1. monoclinic HfO2 [#14], pair made of a substitutional C impurity at the O site and a substitutional Si impurity at the Hf site, on the O site with 3 Hf neighbours at a mean 2.08 Å, net spin 1 μB at charge +3 and 0 μB at charge +2: HISS (remark: it has rearranged away from the named sites; this method missed its lab check) (3+/2+) defect level above the top of the valence band 3.29 eV, (3+/2+) defect level below the bottom of the conduction band 3.28 eV